{"formula": "a-SiO2 after densification", "case": "one CO molecule, at one cell's limiting aperture, a ring window of 8 Si and 8 O atoms, centered 1.67 Å from the closest atom of the undeformed glass, nearest contact C–O 2.42 Å", "xc": "rev-vdW-DF2 on r2SCAN+rVV10 geometries", "remark": "not checked against measurements; the glass is a bond-switching model", "barrier to permeation (highest point of the easiest path through the glass, relative to the free gas) [eV]": 1.93, "barrier to diffusion (highest point of the easiest path through the glass, relative to the lowest site) [eV]": 2.03}